Relaxed structures from a DFT study of interstitial H near the interface of pseudomorphic In0.5Ga0.5P on GaAs(001)

They can include metastable forms and reference structures, such as a clean host or a free molecule. Learned potentials proposed many of the starting structures, and made any amorphous part.

A periodic cell (As48Ga76HIn20P48, charge -1), relaxed in r2SCAN:
193
Lattice="11.3359 0 0 0 11.3359 0 0 0 33.8213" pbc="T T T"
Ga 2.832 2.833 0.624
Ga 8.501 2.833 0.623
Ga 2.832 8.501 0.623
Ga 8.5 8.501 0.624
Ga 5.666 -0.001 0.657
Ga 11.334 -0.001 0.657
Ga 5.666 5.667 0.657
Ga 11.334 5.667 0.657
As 1.404 1.438 2.057
As 7.073 1.438 2.056
As 4.261 4.228 2.056
As 9.928 4.228 2.057
As 1.404 7.106 2.056
As 7.072 7.105 2.057
As 4.26 9.896 2.057
As 9.929 9.896 2.056
Ga 8.501 -0.001 3.452
Ga 5.667 2.833 3.493
Ga 11.334 2.833 3.494
Ga 2.833 5.668 3.451
Ga 8.5 5.667 3.453
Ga 5.666 8.501 3.494
Ga 11.335 8.501 3.493
Ga 2.833 11.334 3.453
As 4.246 1.408 4.885
As 9.913 1.408 4.887
As 1.42 4.259 4.885
As 7.088 4.257 4.887
As 4.244 7.076 4.887
As 9.913 7.076 4.886
As 1.42 9.925 4.888
As 7.088 9.926 4.886
Ga -0.001 -0.001 6.31
Ga 5.668 -0.001 6.309
Ga 2.834 2.834 6.301
Ga 8.5 2.832 6.307
Ga -0.001 5.668 6.309
Ga 5.666 5.666 6.31
Ga 2.832 8.5 6.307
Ga 8.501 8.501 6.304
As 1.419 1.421 7.715
As 7.083 1.416 7.722
As 4.249 4.247 7.718
As 9.919 4.249 7.719
As 1.414 7.086 7.722
As 7.084 7.086 7.718
As 4.251 9.916 7.719
As 9.918 9.916 7.719
Ga 2.835 0.003 9.138
Ga 0.003 2.835 9.138
Ga 5.665 2.832 9.142
Ga 2.832 5.665 9.143
Ga 8.501 5.668 9.141
Ga 5.668 8.501 9.141
Ga 11.332 8.502 9.145
Ga 8.502 11.333 9.145
As 9.928 1.417 10.547
As 7.083 4.248 10.547
As 4.251 7.085 10.548
As 1.414 9.926 10.546
As 4.253 1.413 10.555
As 1.411 4.249 10.555
As 9.917 7.085 10.556
As 7.083 9.913 10.556
Ga 0.002 0.002 11.981
Ga 5.677 0.003 11.982
Ga 2.834 2.833 11.974
Ga 8.506 2.831 11.963
Ga 0.005 5.678 11.983
Ga 5.661 5.661 11.971
Ga 2.828 8.505 11.964
Ga 8.499 8.498 11.985
As 1.423 1.41 13.397
As 7.109 1.414 13.379
As 4.245 4.251 13.376
As 9.905 4.259 13.376
As 1.435 7.088 13.38
As 7.083 7.07 13.392
As 4.243 9.919 13.376
As 9.914 9.925 13.392
Ga 8.504 0.002 14.834
Ga 5.662 2.822 14.798
Ga 11.303 2.82 14.787
Ga 2.839 5.649 14.85
Ga 8.499 5.658 14.84
Ga 0.007 8.496 14.784
Ga 5.66 8.501 14.792
Ga 2.822 11.304 14.834
As 4.304 1.351 16.19
As 9.936 1.417 16.241
H 4.172 4.213 16.207
As 7.077 4.227 16.232
As 1.305 4.283 16.185
As 4.262 7.117 16.229
As 9.919 7.119 16.221
As 1.383 9.894 16.235
As 7.08 9.888 16.222
Ga 3.267 3.299 17.229
Ga 5.693 5.699 17.646
Ga 11.295 5.682 17.642
Ga 5.672 11.299 17.64
Ga 0.046 0.034 17.689
Ga 8.511 2.836 17.655
Ga 2.835 8.51 17.654
Ga 8.518 8.521 17.664
P 1.567 1.393 18.85
P 7.139 1.328 18.95
P 9.865 4.321 18.976
P 4.268 4.423 19.048
P 1.468 7.001 18.953
P 7.176 7.028 18.962
P 4.185 9.996 18.971
P 9.869 10.014 18.953
Ga 2.768 0.031 20.339
In 0.061 2.77 20.302
Ga 8.507 0.005 20.39
In 5.669 2.815 20.386
Ga 2.821 5.688 20.421
Ga 8.507 5.665 20.394
In -0.001 8.509 20.367
In 5.67 8.501 20.369
P 4.1 1.416 21.789
P 9.8 1.447 21.784
P 1.533 4.225 21.789
P 7.219 4.234 21.804
P 4.119 7.116 21.817
P 9.792 7.1 21.802
P 1.55 9.906 21.798
P 7.214 9.91 21.8
In 5.657 0.004 23.192
In 11.331 0.002 23.184
Ga 2.833 2.835 23.212
Ga 8.512 2.835 23.219
In 0 5.66 23.194
In 5.665 5.664 23.198
Ga 2.829 8.515 23.232
Ga 8.501 8.504 23.221
P 1.532 1.416 24.63
P 7.202 1.417 24.628
P 4.13 4.249 24.635
P 9.802 4.252 24.641
P 1.532 7.081 24.635
P 7.201 7.084 24.634
P 4.133 9.925 24.644
P 9.802 9.922 24.633
Ga 2.83 0.006 26.044
Ga 8.499 0 26.04
Ga 2.832 5.667 26.043
Ga 8.5 5.669 26.044
In 0.002 2.831 26.055
In 5.668 2.832 26.052
In 5.667 8.501 26.056
In 11.334 8.501 26.052
P 4.133 1.408 27.474
P 9.799 1.405 27.472
P 1.533 4.261 27.475
P 7.2 4.262 27.473
P 4.132 7.073 27.473
P 9.8 7.075 27.473
P 1.532 9.93 27.472
P 7.201 9.93 27.473
In 5.666 0 28.914
In 11.333 -0.001 28.914
Ga 2.833 2.835 28.867
Ga 8.5 2.833 28.864
In 5.666 5.667 28.915
In 11.334 5.668 28.914
Ga 2.832 8.502 28.864
Ga 8.5 8.502 28.865
P 1.546 1.442 30.31
P 7.215 1.442 30.31
P 4.118 4.225 30.312
P 9.786 4.225 30.31
P 1.547 7.11 30.31
P 7.215 7.11 30.31
P 4.118 9.893 30.31
P 9.786 9.893 30.311
Ga 2.832 -0.001 31.703
Ga 8.5 -0.001 31.704
In 5.667 2.833 31.749
In 11.334 2.833 31.748
Ga 2.832 5.668 31.704
Ga 8.5 5.667 31.703
In 5.666 8.501 31.748
In 11.334 8.501 31.749
P 4.188 1.326 33.151
P 9.856 1.326 33.151
P 1.476 4.34 33.151
P 7.145 4.34 33.151
P 4.188 6.994 33.151
P 9.856 6.994 33.151
P 1.477 10.008 33.151
P 7.144 10.008 33.151

A periodic cell (As48Ga76HIn20P48, charge -1), relaxed in r2SCAN:
193
Lattice="11.3359 0 0 0 11.3359 0 0 0 33.8213" pbc="T T T"
Ga 2.83 2.836 0.623
Ga 8.499 2.836 0.624
Ga 2.83 8.504 0.624
Ga 8.498 8.504 0.624
Ga 5.665 0.002 0.658
Ga 11.333 0.003 0.657
Ga 5.665 5.67 0.657
Ga 11.333 5.67 0.658
As 1.402 1.441 2.055
As 7.07 1.441 2.055
As 4.259 4.231 2.053
As 9.927 4.232 2.055
As 1.402 7.109 2.056
As 7.07 7.109 2.055
As 4.259 9.899 2.055
As 9.927 9.899 2.054
Ga 2.83 0.002 3.453
Ga 8.499 0.002 3.453
Ga 5.664 2.836 3.493
Ga 11.333 2.837 3.494
Ga 2.832 5.669 3.451
Ga 8.499 5.67 3.453
Ga 5.664 8.504 3.494
Ga 11.332 8.505 3.495
As 4.242 1.412 4.885
As 9.911 1.411 4.885
As 1.42 4.261 4.885
As 7.085 4.261 4.885
As 4.242 7.077 4.885
As 9.91 7.08 4.886
As 1.417 9.929 4.886
As 7.087 9.929 4.885
Ga 5.665 0.002 6.308
Ga 11.333 0.004 6.312
Ga 2.83 2.835 6.308
Ga 8.498 2.836 6.304
Ga 0.001 5.673 6.309
Ga 5.666 5.671 6.311
Ga 2.827 8.499 6.305
Ga 8.497 8.504 6.309
As 1.414 1.42 7.722
As 7.082 1.419 7.718
As 4.247 4.252 7.718
As 9.92 4.252 7.71
As 1.412 7.09 7.724
As 7.081 7.088 7.722
As 4.248 9.915 7.71
As 9.915 9.92 7.719
Ga 8.499 0.001 9.145
Ga 5.664 2.836 9.139
Ga 11.333 2.843 9.142
Ga 2.833 5.668 9.149
Ga 8.513 5.672 9.139
Ga 5.657 8.503 9.143
Ga 11.329 8.508 9.15
Ga 2.828 11.323 9.138
As 4.248 1.408 10.537
As 7.093 4.251 10.538
As 9.918 1.424 10.551
As 1.394 4.267 10.555
As 4.232 7.107 10.555
As 9.922 7.085 10.559
As 1.416 9.913 10.559
As 7.077 9.917 10.551
Ga 2.816 2.826 11.937
Ga 5.674 5.684 11.934
Ga 5.665 0.002 11.975
Ga 11.333 0 11.97
Ga 8.498 2.835 11.979
Ga 0.05 5.74 12.022
Ga 2.76 8.45 12.027
Ga 8.5 8.503 11.974
As 4.284 4.218 13.284
As 1.422 1.411 13.385
As 7.103 1.394 13.392
As 9.917 4.277 13.364
As 7.085 7.075 13.386
As 4.227 9.923 13.364
As 9.926 9.913 13.386
As 1.54 6.957 13.51
Ga 0.052 8.448 14.716
Ga 5.658 2.843 14.77
Ga 11.306 2.831 14.765
Ga 8.51 5.664 14.83
Ga 5.668 8.53 14.766
Ga 2.836 11.327 14.83
Ga 8.514 11.321 14.819
Ga 3.247 5.254 15.234
As 4.255 1.438 16.215
As 9.922 1.435 16.218
As 7.074 4.236 16.215
H 4.215 4.298 16.154
As 9.929 7.133 16.203
As 1.378 9.897 16.204
As 7.076 9.904 16.219
As 1.308 4.197 16.261
As 4.291 7.203 16.261
Ga 5.657 0.003 17.609
Ga 11.333 0.002 17.616
Ga 2.817 2.845 17.646
Ga 8.498 2.845 17.642
Ga 5.653 5.682 17.61
Ga 11.297 5.689 17.623
Ga 2.813 8.542 17.657
Ga 8.497 8.502 17.65
P 7.132 1.34 18.943
P 1.467 7.006 18.944
P 9.855 10.009 18.946
P 1.47 1.317 18.962
P 4.184 4.347 18.959
P 9.85 4.341 18.962
P 7.153 6.999 18.96
P 4.191 10.017 18.963
Ga 2.825 0.001 20.396
Ga 8.493 0.007 20.376
In -0.001 2.832 20.352
In 5.657 2.844 20.357
Ga 2.829 5.672 20.385
Ga 8.499 5.676 20.396
In 5.67 8.501 20.352
In 11.331 8.506 20.355
P 4.116 1.438 21.797
P 9.781 1.437 21.79
P 1.538 4.239 21.793
P 7.208 4.239 21.798
P 4.116 7.108 21.793
P 9.791 7.106 21.801
P 1.541 9.901 21.8
P 7.21 9.91 21.791
In 5.663 0.004 23.194
In 11.328 0.005 23.191
Ga 2.829 2.84 23.219
Ga 8.496 2.837 23.219
In 5.66 5.673 23.193
In 11.334 5.67 23.199
Ga 2.83 8.503 23.223
Ga 8.498 8.508 23.218
P 1.528 1.42 24.63
P 7.198 1.419 24.633
P 4.128 4.256 24.634
P 9.796 4.254 24.633
P 1.532 7.085 24.637
P 7.197 7.089 24.63
P 4.13 9.923 24.633
P 9.797 9.924 24.633
Ga 2.829 0.004 26.041
Ga 8.497 0.004 26.043
Ga 2.83 5.67 26.046
Ga 8.496 5.672 26.041
In 5.663 2.838 26.054
In 11.331 2.837 26.055
In 5.664 8.505 26.054
In 11.331 8.506 26.054
P 4.129 1.409 27.47
P 9.798 1.409 27.471
P 1.53 4.264 27.472
P 7.197 4.266 27.47
P 4.131 7.077 27.472
P 9.797 7.077 27.47
P 1.53 9.934 27.47
P 7.198 9.933 27.471
In 5.663 0.003 28.915
In 11.332 0.003 28.915
Ga 2.83 2.836 28.866
Ga 8.498 2.837 28.864
In 5.664 5.671 28.916
In 11.331 5.671 28.915
Ga 2.83 8.505 28.865
Ga 8.498 8.505 28.865
P 1.544 1.445 30.309
P 7.212 1.446 30.308
P 4.116 4.227 30.309
P 9.784 4.228 30.308
P 1.544 7.114 30.308
P 7.213 7.114 30.309
P 4.116 9.896 30.308
P 9.784 9.895 30.308
Ga 2.83 0.002 31.704
Ga 8.498 0.003 31.703
In 5.664 2.837 31.75
In 11.332 2.837 31.749
Ga 2.83 5.671 31.703
Ga 8.498 5.67 31.704
In 5.664 8.505 31.749
In 11.332 8.505 31.75
P 4.186 1.329 33.149
P 9.854 1.329 33.149
P 1.475 4.344 33.149
P 7.143 4.344 33.149
P 4.186 6.997 33.149
P 9.854 6.997 33.15
P 1.475 10.011 33.15
P 7.143 10.012 33.149

A periodic cell (As48Ga76HIn20P48, charge +1), relaxed in r2SCAN:
193
Lattice="11.3359 0 0 0 11.3359 0 0 0 33.8213" pbc="T T T"
Ga 2.835 2.831 0.617
Ga 8.503 2.832 0.619
Ga 2.835 8.5 0.619
Ga 8.502 8.5 0.618
Ga 0.001 5.666 0.653
Ga 5.67 5.666 0.651
Ga 0.001 11.334 0.652
Ga 5.668 11.334 0.653
As 4.266 4.224 2.05
As 1.408 1.435 2.053
As 7.076 1.435 2.053
As 9.932 4.226 2.054
As 1.408 7.103 2.053
As 7.076 7.103 2.053
As 4.264 9.894 2.054
As 9.932 9.893 2.051
Ga 2.839 5.662 3.435
Ga 8.505 5.665 3.44
Ga 2.836 11.332 3.44
Ga 8.505 11.331 3.438
Ga 0.003 2.83 3.482
Ga 5.67 2.83 3.481
Ga 0.002 8.498 3.481
Ga 5.671 8.498 3.482
As 4.25 1.404 4.88
As 9.919 1.402 4.878
As 1.43 4.253 4.876
As 7.094 4.253 4.879
As 4.251 7.068 4.876
As 9.919 7.073 4.88
As 1.425 9.921 4.88
As 7.096 9.921 4.878
Ga 2.837 2.827 6.286
Ga 8.507 2.827 6.283
Ga 0.011 5.664 6.284
Ga 5.674 5.663 6.29
Ga 2.837 8.489 6.28
Ga 8.508 8.498 6.288
Ga 0.003 11.329 6.292
Ga 5.674 11.33 6.287
As 1.422 1.409 7.71
As 7.093 1.409 7.707
As 4.255 4.245 7.708
As 9.935 4.24 7.697
As 1.421 7.081 7.712
As 7.092 7.08 7.71
As 4.259 9.9 7.697
As 9.926 9.91 7.714
Ga 0.001 2.824 9.116
Ga 5.674 2.827 9.106
Ga 2.84 5.661 9.117
Ga 8.531 5.665 9.101
Ga 0.006 8.495 9.125
Ga 5.677 8.499 9.116
Ga 2.836 11.305 9.101
Ga 8.508 11.329 9.122
As 4.265 1.38 10.511
As 9.928 1.411 10.543
As 1.413 4.249 10.54
As 7.122 4.234 10.511
As 4.25 7.089 10.541
As 9.927 7.08 10.549
As 1.421 9.909 10.549
As 7.091 9.908 10.543
Ga 2.786 2.747 11.885
Ga 5.753 5.714 11.881
Ga 8.514 2.822 11.958
Ga 11.32 5.644 11.965
Ga 2.857 8.518 11.968
Ga 8.508 8.499 11.963
Ga 0.002 11.329 11.959
Ga 5.678 11.323 11.954
As 4.466 4.037 13.152
As 1.414 1.403 13.395
As 7.124 1.373 13.378
As 9.896 4.26 13.39
As 1.38 7.118 13.37
As 7.094 7.083 13.395
As 4.244 9.944 13.39
As 9.909 9.931 13.382
H 3.598 4.912 14.064
Ga 2.828 0.002 14.839
Ga 5.744 2.757 14.825
Ga 11.309 2.832 14.771
Ga 8.499 5.673 14.839
Ga 5.669 8.528 14.771
Ga 11.302 8.535 14.803
Ga 8.515 11.322 14.84
Ga 2.526 5.974 15.155
As 4.25 1.444 16.232
As 9.924 1.446 16.233
As 7.068 4.24 16.232
As 9.916 7.117 16.235
As 1.395 9.91 16.236
As 7.065 9.902 16.233
As 1.343 4.204 16.282
As 4.286 7.17 16.284
Ga 5.661 0.009 17.642
Ga 11.327 0.013 17.644
Ga 2.845 2.839 17.697
Ga 8.493 2.84 17.676
Ga 5.661 5.656 17.662
Ga 11.287 5.687 17.682
Ga 8.489 8.511 17.677
Ga 2.814 8.551 17.718
P 1.466 1.343 18.965
P 7.133 1.34 18.961
P 4.186 4.344 18.978
P 9.838 4.337 18.983
P 1.459 7.013 18.972
P 7.13 7.007 18.965
P 4.193 10.029 18.984
P 9.854 10.012 18.96
Ga 2.824 0.018 20.42
Ga 8.494 0.007 20.405
In 5.665 2.836 20.395
In 11.329 2.84 20.395
Ga 2.82 5.68 20.417
Ga 8.483 5.677 20.419
In 5.661 8.508 20.394
In 11.321 8.517 20.395
P 4.113 1.442 21.813
P 9.779 1.435 21.805
P 1.539 4.246 21.809
P 7.203 4.244 21.813
P 4.111 7.107 21.808
P 9.777 7.106 21.808
P 1.539 9.916 21.808
P 7.21 9.914 21.805
In 5.662 0.005 23.222
In 11.326 0.008 23.223
Ga 2.826 2.844 23.247
Ga 8.495 2.839 23.243
In 5.657 5.675 23.226
In 11.326 5.676 23.223
Ga 2.825 8.511 23.243
Ga 8.493 8.51 23.244
P 1.527 1.425 24.643
P 7.196 1.423 24.643
P 4.126 4.256 24.647
P 9.795 4.255 24.642
P 1.527 7.093 24.642
P 7.195 7.093 24.643
P 4.127 9.923 24.642
P 9.795 9.923 24.643
Ga 2.828 0.005 26.059
Ga 8.496 0.005 26.06
In 5.662 2.838 26.075
In 11.33 2.84 26.075
Ga 2.827 5.674 26.061
Ga 8.495 5.673 26.059
In 5.662 8.507 26.075
In 11.33 8.507 26.075
P 4.129 1.407 27.478
P 9.797 1.407 27.478
P 1.529 4.268 27.479
P 7.198 4.267 27.478
P 4.129 7.076 27.479
P 9.797 7.075 27.478
P 1.53 9.935 27.478
P 7.198 9.935 27.479
In 5.664 0.003 28.927
In 11.332 0.003 28.927
Ga 2.83 2.837 28.874
Ga 8.498 2.837 28.874
In 5.664 5.671 28.927
In 11.331 5.671 28.927
Ga 2.83 8.505 28.874
Ga 8.498 8.505 28.874
P 1.547 1.445 30.313
P 7.214 1.445 30.313
P 4.117 4.225 30.313
P 9.785 4.225 30.313
P 1.546 7.113 30.313
P 7.214 7.113 30.313
P 4.117 9.893 30.313
P 9.785 9.893 30.313
Ga 2.832 0 31.705
Ga 8.5 0 31.706
Ga 2.832 5.669 31.706
Ga 8.501 5.668 31.705
In 5.666 2.835 31.752
In 11.334 2.835 31.752
In 5.666 8.503 31.752
In 11.334 8.503 31.752
P 4.19 1.325 33.151
P 9.858 1.325 33.151
P 1.478 4.34 33.151
P 7.147 4.34 33.151
P 4.19 6.994 33.151
P 9.858 6.993 33.151
P 1.479 10.008 33.151
P 7.146 10.008 33.151

A periodic cell (As48Ga76HIn20P48, charge +1), relaxed in r2SCAN:
193
Lattice="11.3359 0 0 0 11.3359 0 0 0 33.8213" pbc="T T T"
Ga 2.833 2.835 0.619
Ga 8.501 2.835 0.619
Ga 2.833 8.503 0.619
Ga 8.501 8.503 0.619
Ga -0.001 0.001 0.653
Ga 5.667 0.001 0.653
Ga -0.001 5.669 0.653
Ga 5.668 5.669 0.653
As 1.405 1.44 2.053
As 7.074 1.44 2.053
As 4.262 4.231 2.052
As 9.93 4.23 2.053
As 1.406 7.109 2.052
As 7.074 7.108 2.053
As 4.262 9.899 2.053
As 9.93 9.899 2.053
Ga 2.835 0.003 3.44
Ga 8.504 0.003 3.439
Ga 2.837 5.673 3.438
Ga 8.504 5.671 3.44
Ga 0.001 2.836 3.482
Ga 5.669 2.837 3.482
Ga 0.002 8.505 3.482
Ga 5.67 8.505 3.482
As 4.248 1.413 4.879
As 9.915 1.412 4.88
As 1.425 4.264 4.875
As 7.092 4.262 4.879
As 4.249 7.081 4.88
As 9.916 7.08 4.879
As 1.424 9.93 4.879
As 7.092 9.931 4.878
Ga 0.002 0.003 6.29
Ga 5.673 0.006 6.288
Ga 2.837 2.842 6.283
Ga 8.503 2.838 6.286
Ga 0.007 5.672 6.286
Ga 5.673 5.675 6.29
Ga 2.839 8.509 6.286
Ga 8.506 8.508 6.285
As 1.419 1.427 7.702
As 7.088 1.422 7.71
As 4.256 4.256 7.706
As 9.927 4.254 7.702
As 1.421 7.093 7.706
As 7.091 7.094 7.708
As 4.258 9.926 7.708
As 9.922 9.923 7.71
Ga 2.843 0.018 9.108
Ga 8.505 0.005 9.121
Ga 5.671 2.841 9.114
Ga 11.333 2.833 9.113
Ga 2.844 5.679 9.111
Ga 8.518 5.678 9.108
Ga 0.005 8.506 9.114
Ga 5.679 8.515 9.115
As 4.259 1.428 10.543
As 9.921 1.423 10.546
As 1.42 4.255 10.524
As 7.107 4.251 10.522
As 4.262 7.098 10.534
As 9.927 7.095 10.542
As 1.417 9.941 10.521
As 7.09 9.925 10.547
Ga 2.818 2.838 11.935
Ga 0.002 5.653 11.931
Ga 5.714 5.688 11.914
Ga 2.852 8.55 11.918
Ga 0.001 0.001 11.951
Ga 5.676 0.012 11.954
Ga 8.501 2.836 11.956
Ga 8.512 8.511 11.957
As 4.3 4.24 13.327
As 1.398 7.134 13.326
As 1.434 1.405 13.373
As 7.091 1.417 13.386
As 9.91 4.271 13.374
As 7.104 7.085 13.378
As 4.253 9.942 13.378
As 9.919 9.932 13.385
Ga 3.136 5.978 14.517
Ga 11.272 2.769 14.723
Ga 2.839 0.003 14.825
Ga 5.684 2.836 14.803
Ga 8.503 5.673 14.824
Ga 5.711 8.545 14.764
Ga 11.335 8.523 14.802
Ga 8.498 11.334 14.821
H 2.17 4.937 15.707
As 4.261 1.44 16.224
As 9.913 1.423 16.238
As 7.086 4.23 16.224
As 9.928 7.109 16.221
As 4.319 7.164 16.248
As 1.406 9.91 16.223
As 7.085 9.91 16.234
As 1.183 4.003 16.441
Ga 5.681 5.645 17.635
Ga 5.662 11.334 17.636
Ga 11.327 11.321 17.643
Ga 8.488 2.827 17.677
Ga 11.255 5.698 17.713
Ga 2.812 8.519 17.669
Ga 8.497 8.496 17.67
Ga 2.857 2.745 17.756
P 1.454 1.287 19.007
P 7.131 1.327 18.962
P 4.187 4.331 18.958
P 9.824 4.321 19.001
P 1.472 6.996 18.958
P 7.132 6.994 18.96
P 4.191 9.996 18.96
P 9.855 9.993 18.963
In 5.663 2.827 20.39
In 11.325 2.825 20.408
Ga 2.828 5.662 20.41
Ga 8.471 5.664 20.43
In 5.662 8.496 20.386
In 11.329 8.496 20.39
Ga 2.831 11.303 20.432
Ga 8.494 11.328 20.405
P 4.114 1.422 21.805
P 9.775 1.418 21.811
P 1.544 4.234 21.806
P 7.196 4.23 21.82
P 4.114 7.092 21.803
P 9.78 7.092 21.805
P 1.539 9.884 21.821
P 7.209 9.899 21.802
Ga 2.829 2.827 23.243
Ga 8.492 2.826 23.247
In 5.653 5.664 23.23
In 11.328 5.663 23.222
Ga 8.496 8.498 23.241
In 5.664 11.33 23.221
In 11.328 11.328 23.225
Ga 2.828 8.486 23.25
P 1.528 1.413 24.641
P 7.195 1.411 24.646
P 4.124 4.242 24.646
P 9.795 4.243 24.641
P 1.527 7.075 24.647
P 7.196 7.082 24.641
P 4.129 9.911 24.641
P 9.794 9.911 24.645
In 5.662 2.829 26.076
In 11.331 2.829 26.074
Ga 2.826 5.66 26.065
Ga 8.496 5.664 26.058
In 5.664 8.498 26.076
In 11.331 8.497 26.076
Ga 2.83 11.33 26.058
Ga 8.496 11.33 26.062
P 4.128 1.399 27.479
P 9.797 1.4 27.478
P 1.527 4.257 27.481
P 7.198 4.26 27.477
P 4.129 7.068 27.478
P 9.796 7.067 27.478
P 1.53 9.928 27.477
P 7.197 9.927 27.48
Ga 2.83 2.829 28.876
Ga 8.498 2.831 28.875
In 5.664 5.665 28.927
In 11.331 5.665 28.929
Ga 2.83 8.499 28.874
Ga 8.498 8.498 28.875
In 5.664 11.333 28.928
In 11.333 11.333 28.927
P 1.545 1.44 30.314
P 7.213 1.442 30.313
P 4.116 4.222 30.313
P 9.783 4.221 30.314
P 1.545 7.109 30.313
P 7.213 7.109 30.313
P 4.116 9.889 30.313
P 9.784 9.89 30.313
Ga 8.5 -0.001 31.706
Ga 2.832 5.667 31.706
Ga 8.499 5.667 31.707
Ga 2.832 11.334 31.707
In 5.666 2.833 31.753
In 11.334 2.833 31.753
In 5.666 8.501 31.753
In 11.334 8.501 31.753
P 4.188 1.326 33.151
P 9.855 1.326 33.151
P 1.477 4.341 33.151
P 7.144 4.341 33.151
P 4.188 6.994 33.151
P 9.856 6.994 33.151
P 1.477 10.009 33.151
P 7.145 10.009 33.151

A periodic cell (As48Ga76HIn20P48, charge +1), relaxed in r2SCAN:
193
Lattice="11.3359 0 0 0 11.3359 0 0 0 33.8213" pbc="T T T"
Ga 2.834 2.835 0.624
Ga 8.502 2.835 0.623
Ga 2.834 8.502 0.623
Ga 8.502 8.503 0.623
Ga 0 0.001 0.656
Ga 5.668 0.001 0.658
Ga 0 5.669 0.658
Ga 5.668 5.669 0.656
As 1.406 1.438 2.055
As 7.075 1.438 2.055
As 4.264 4.229 2.055
As 9.931 4.228 2.056
As 1.407 7.106 2.056
As 7.074 7.106 2.056
As 4.263 9.896 2.055
As 9.931 9.897 2.055
Ga 8.503 -0.001 3.445
Ga 2.836 5.667 3.445
Ga 8.503 5.667 3.444
Ga 2.834 11.334 3.443
Ga 0.001 2.833 3.487
Ga 5.67 2.834 3.486
Ga 0.001 8.501 3.486
Ga 5.669 8.501 3.487
As 4.247 1.408 4.878
As 9.916 1.407 4.883
As 1.424 4.256 4.882
As 7.093 4.257 4.883
As 4.248 7.074 4.883
As 9.916 7.075 4.881
As 1.424 9.924 4.883
As 7.091 9.925 4.882
Ga 5.667 0 6.29
Ga 2.838 2.83 6.29
Ga 8.506 2.832 6.292
Ga 0.002 5.666 6.293
Ga 5.671 5.665 6.296
Ga 2.835 8.498 6.292
Ga 8.504 8.499 6.289
Ga 0.002 11.333 6.296
As 1.422 1.414 7.712
As 7.084 1.416 7.708
As 4.255 4.244 7.712
As 9.926 4.248 7.713
As 1.417 7.08 7.713
As 7.089 7.084 7.711
As 4.253 9.917 7.708
As 9.921 9.913 7.711
Ga 0.01 2.832 9.12
Ga 5.674 2.831 9.122
Ga 2.834 5.657 9.12
Ga 8.508 5.667 9.121
Ga 0.001 8.496 9.121
Ga 5.671 8.504 9.114
Ga 2.836 11.329 9.123
Ga 8.499 11.332 9.114
As 4.256 1.414 10.541
As 9.917 1.418 10.526
As 7.089 4.25 10.542
As 4.251 7.088 10.526
As 9.924 7.082 10.547
As 1.414 9.911 10.542
As 7.088 9.912 10.541
As 1.424 4.24 10.552
Ga 8.521 2.841 11.944
Ga 5.671 5.683 11.932
Ga 2.826 8.481 11.944
Ga 5.67 11.33 11.943
Ga 11.321 11.334 11.933
Ga 2.847 2.822 11.965
Ga 0.005 5.661 11.954
Ga 8.504 8.499 11.956
As 1.408 1.384 13.363
As 7.121 1.393 13.355
As 4.275 4.269 13.364
As 9.928 4.252 13.385
As 1.429 7.059 13.384
As 7.096 7.071 13.375
As 4.255 9.897 13.356
As 9.922 9.918 13.375
Ga 5.773 2.878 14.722
Ga 8.537 0.016 14.805
Ga 0.018 2.83 14.781
Ga 2.839 5.648 14.824
Ga 8.513 5.669 14.809
Ga 5.651 8.471 14.762
Ga 11.334 8.486 14.765
Ga 2.778 11.233 14.763
H 3.285 2.446 15.227
As 4.137 1.542 16.092
As 9.944 1.442 16.221
As 7.093 4.247 16.232
As 4.261 7.095 16.218
As 9.919 7.118 16.213
As 1.382 9.872 16.232
As 7.086 9.887 16.175
As 1.383 4.249 16.25
Ga 11.331 0.001 17.631
Ga 8.529 2.848 17.643
Ga 5.666 5.673 17.628
Ga 11.314 5.692 17.633
Ga 2.822 8.475 17.642
Ga 8.509 8.499 17.669
Ga 2.778 2.881 17.75
Ga 5.878 11.118 17.846
P 1.453 1.328 18.98
P 7.154 1.371 18.977
P 9.858 4.346 18.963
P 4.198 4.355 18.975
P 1.464 7.007 18.962
P 7.134 7.008 18.953
P 4.16 10.009 18.958
P 9.857 10.01 18.958
Ga 2.82 0.025 20.43
In 5.649 2.852 20.407
In 11.323 2.85 20.394
Ga 2.822 5.681 20.41
Ga 8.496 5.677 20.402
In 5.669 8.493 20.396
In 11.331 8.509 20.385
Ga 8.518 11.333 20.424
P 4.117 1.438 21.818
P 9.784 1.443 21.812
P 1.543 4.247 21.807
P 7.213 4.249 21.805
P 4.107 7.11 21.807
P 9.783 7.105 21.801
P 1.542 9.912 21.805
P 7.209 9.913 21.804
In 5.666 0.005 23.23
In 11.333 0.008 23.225
Ga 2.825 2.846 23.248
Ga 8.493 2.845 23.249
In 5.663 5.678 23.221
In 11.329 5.678 23.222
Ga 2.826 8.514 23.249
Ga 8.499 8.506 23.241
P 1.53 1.427 24.644
P 7.198 1.426 24.645
P 4.129 4.26 24.642
P 9.798 4.257 24.643
P 1.529 7.094 24.642
P 7.198 7.094 24.641
P 4.129 9.925 24.646
P 9.797 9.924 24.64
Ga 2.83 0.008 26.064
Ga 8.499 0.006 26.062
In 5.662 2.842 26.078
In 11.331 2.842 26.079
Ga 2.829 5.676 26.062
Ga 8.498 5.674 26.061
In 5.665 8.507 26.079
In 11.331 8.509 26.077
P 4.131 1.41 27.48
P 9.799 1.409 27.479
P 1.532 4.27 27.479
P 7.199 4.27 27.479
P 4.131 7.077 27.48
P 9.799 7.077 27.478
P 1.531 9.937 27.479
P 7.2 9.937 27.479
In 5.666 0.005 28.93
In 11.333 0.005 28.931
Ga 2.831 2.839 28.878
Ga 8.499 2.838 28.877
In 5.665 5.672 28.931
In 11.333 5.673 28.93
Ga 2.831 8.507 28.878
Ga 8.499 8.506 28.878
P 1.547 1.447 30.315
P 7.215 1.447 30.314
P 4.118 4.227 30.315
P 9.786 4.227 30.314
P 1.547 7.115 30.314
P 7.215 7.115 30.314
P 4.118 9.896 30.314
P 9.786 9.895 30.315
Ga 2.833 0.003 31.71
Ga 8.501 0.003 31.71
Ga 2.833 5.671 31.71
Ga 8.501 5.67 31.71
In 5.667 2.836 31.757
In 11.334 2.837 31.757
In 5.667 8.505 31.756
In 11.334 8.504 31.757
P 4.189 1.327 33.154
P 9.857 1.328 33.153
P 1.478 4.343 33.154
P 7.147 4.343 33.153
P 4.189 6.996 33.153
P 9.857 6.995 33.154
P 1.478 10.011 33.153
P 7.146 10.011 33.153
